First-principles data

monoclinic CH5NSe2 in Pc, external pressure of 4 GPa; HSE06+D3; lattice parameter a: 3.888 Å; b lattice parameter: 5.348 Å; c-axis lattice parameter: 10.30 Å; ρ: 2.931 g/cm3; mean nearest-neighbour distance: 1.216 Å; d_avg (Se site to first-shell neighbours): 1.804 Å
rhombohedral Ba3Cr2O8 in R-3m, biaxially strained by +2.25% in the (10-10) plane; HSE06; theoretical energy band gap: 2.2 eV
hexagonal Ti4AlCN2 in P-6m2; PBEsol; density of states N(E) averaged over approximately EF ± 0.2 eV: 0.418 states/eV per atom
hexagonal Sc2InSe in P63/mmc; r²SCAN; density of states N(E) averaged over approximately EF ± 0.2 eV: 0.567 states/eV per atom; Voigt–Reuss–Hill shear modulus: 43.20 GPa; Hill Young's modulus EH: 108.5 GPa; elastic tensor component C11: 114.6 GPa; elastic tensor component C12: 41.34 GPa; elastic tensor component C13: 58.36 GPa
monoclinic TaNbVO6 in Cm, uud state; HSE06; maximum local spin moment: 2.613 μB
rhombohedral Co4NiVS8 in R3m, biaxially strained by +2% in the (0001) plane; PBEsol; density of states N(E) averaged over approximately EF ± 0.4 eV: 0.516 states/eV per atom; spin polarisation of the electronic states near the Fermi level: -9.28 %; maximum local spin moment: 0.740 μB; strain energy: 7.965 meV atom⁻¹; average in-plane stress (tensile positive): 4.455 GPa
tetragonal InAg6Al in P4/mmm; SevenNet-l3i5 (machine-learned potential); minimum optical phonon frequency ω_min at the Γ point (imaginary modes negative): 40.05 cm⁻¹
hexagonal Mg7Zn in P-6m2, -0.5% uniaxial deformation along [1-100]; BEEF-vdW; theoretical energy band gap: 0.0 eV